DFT results

| Formula | Space group | System | Theory | Remark | Result |
|---|---|---|---|---|---|
| Pb2GeSn | P3m1 | - | GGA-PBE | - | volume per atom 35.4 A^3/atom |
| Al3NAs2 | P3m1 | - | DFT-LDA | doubtful: it includes the strain energy of another functional's geometry | formation energy per atom -0.47 eV per atom |
| zinc chromite | I41/amd | - | GGA-PBEsol | - | orientationally averaged effective hole mass (harmonic average) 2.317 m_0; maximum atom-resolved spin moment 2.698 Bohr magnetons |
| Li4Au2GaPb | R3m | -1% (10-10) biaxial strain | MACE-MPA-0 (machine-learned potential) | - | strain energy per atom 0.771 meV atom⁻¹; mean biaxial stress (tension positive) -0.739 GPa |
| WSSe | - | 2D form, in-plane εxx = εyy = -1% | PET-OMat-S+D3(BJ) (machine-learned potential) | - | minimum optical phonon frequency ω_min at the Γ point (imaginary modes negative) 199.2 cm-1 |
| Zn2STe | P3m1 | - | PBE+rVV10L | - | theoretical direct band gap 0.292 eV |
| HfPtCl6 | P312 | under 3 GPa | GGA-PBE | - | N(E) within ~0.2 eV of EF 0.821 states/eV per atom |
| MgZn3O4 | Amm2 | -0.8% uniaxial strain along [010] | r2SCAN meta-GGA | - | lattice parameter a 3.226 angstrom; b-axis lattice constant 6.401 angstrom; lattice constant c 9.153 angstrom; mass density 4.997 g cm⁻³; average nearest-neighbour interatomic distance 1.966 angstrom; shortest O–X distance (X in the first shell) 1.957 angstrom |